crystal  space group  case  theory  remark  result
Ba6Zn2HgIn3  Immm  -  optB88-vdW  doubtful: it includes the strain energy of another functional's geometry  formation energy -0.5 eV/atom
cubic TiCoCuNi  F-43m  -  DFT-PBEsol  -  volume 12 Å³/atom
Nb15V  Cmmm  -  GFN1-xTB (tight binding)  -  volume 18 Å³/atom
rhombohedral Mn3Fe2Co2  R3m  -0.5% (0001) biaxial strain  DFT-PBEsol  -  density of states within about 0.2 eV of the Fermi level 1.466 states/eV per atom; energy relative to the unstrained cell 1.100 meV/atom; mean in-plane stress, positive in tension -3.599 GPa